Computed values

At the TM level, RuPt2Ni2Al5 (P4mm) shows a density of states within about 0.2 eV of the Fermi level of 0.382 states/eV per atom.
According to DFT-r2SCAN, In3Co4Mn (R-3m) has a density of states within about 0.2 eV of the Fermi level of 0.884 states/eV per atom, a spin polarisation near the Fermi level of -48.90 % and a largest spin moment on one atom of 3.652 μB.